MgZnO2 in No. 141, -1.5% biaxial strain in the (001) plane by DFT-r2SCAN => lattice constant a 4.164 Å, lattice constant c 8.647 Å, density 5.390 g/cm³, mean distance to the nearest neighbour 2.083 Å, shortest distance from O to its first shell of neighbours 2.083 Å, longest distance from O to its first shell of neighbours 2.213 Å
Ca2PtAuN in No. 123 by SevenNet-l3i5 (machine-learned potential) => shear modulus (Hill average) 33.37 GPa, Young's modulus (Hill average) 86.84 GPa, elastic constant C11 98.19 GPa, elastic constant C12 26.86 GPa, elastic constant C13 52.45 GPa, elastic constant C33 289.8 GPa
Zr2TaNbO8F2 in No. 3, +1.5% biaxial strain in the (001) plane by DFT-HSE06 => calculated smallest direct gap 4.912 eV, energy relative to the unstrained cell 5.712 meV/atom, mean in-plane stress, positive in tension 4.501 GPa
Ga3Al2N2P3 in R3m by HSE12s => volume 16 Å³ per atom
ScGa4AlN6 in No. 156 by PET-OMAD-S (machine-learned potential) => shear modulus (Hill average) 79.33 GPa, Young's modulus (Hill average) 206.4 GPa, elastic constant C11 312.6 GPa, elastic constant C12 113.4 GPa, elastic constant C13 88.61 GPa, elastic constant C33 351.9 GPa
Na2SnGeTe4 in No. 42 by PET-OMat-S (machine-learned potential) => bulk modulus 18 GPa
BaSrScNbO6 in Cm by r2SCAN+D3(BJ)-ATM (remark: without LO-TO splitting) => highest zone-center phonon frequency 816 cm⁻¹
ZnC4H4SeS3 in No. 1, at 2 GPa by DFT-PBEsol => volume 15 Å³ per atom
Cs3RbBr3I in No. 38 by AM05 => mean electron effective mass 0.37 electron masses
wurtzite AlAs, -3.6% uniaxial strain along [0001], other dimensions held by GFN1-xTB (tight binding) => energy relative to the unstrained cell 12.44 meV/atom, uniaxial stress, positive in tension -5.242 GPa
Zn5S4Te in No. 44 by Stillinger-Weber (force field) => bulk modulus 90 GPa
Cu3Ag in No. 187 by WC (remark: without LO-TO splitting) => highest zone-center phonon frequency 247 cm⁻¹